Formula, Symmetry, Functional, Result
trigonal Cu3Sb2, P-3, r2SCAN+rVV10, mass per unit volume 7.76 g/cc; decomposition energy ΔEd (compound minus competing phases) 95 meV/atom; cohesive energy per atom 3.50 eV/atom; total density of states (TDOS) at EF 0.31 per eV per atom
Al4Si4C7, R-3m, r2SCAN, mass per unit volume 3.10 g/cc; decomposition energy ΔEd (compound minus competing phases) 75 meV/atom; cohesive energy per atom 5.94 eV/atom
Ni2InAlO5, Cmcm, r2SCAN+U, mass per unit volume 6.44 g/cc; decomposition energy ΔEd (compound minus competing phases) 69 meV/atom
orthorhombic WGaSi, Cmce, r2SCAN, mass per unit volume 9.49 g/cc; decomposition energy ΔEd (compound minus competing phases) 188 meV/atom; cohesive energy per atom 5.17 eV/atom; total density of states (TDOS) at EF 0.35 per eV per atom